In experiments on MnAlGe (P4/nmm), the saturation moment per atom is 0.567 μB (Cu2Sb type, spontaneous moment). Cu2Sb-type MnAlGe in P4/nmm was studied in rev-vdW-DF2+SOC, where its net spin moment equals 0.6 μ_B/atom.

GeTiSe3 in R-3 (pressure: 3 GPa) was studied in rev-vdW-DF2, where its net spin moment equals 0.0 μ_B/atom.